DFT results

Q: What does r2SCAN+rVV10 give for a single Ga atom adsorbed on the H-passivated Si(100)-2×1 surface with one H per dimer atom?
A: The distance to the nearest H atom (at its lowest site) is 2.70 Å, the height above the clean surface's outermost atom (at its lowest site) is -1.00 Å, the Bader charge (at its lowest site) is 0.25 e and the magnitude of its Hirshfeld spin moment (at its lowest site) is 0.31 μB.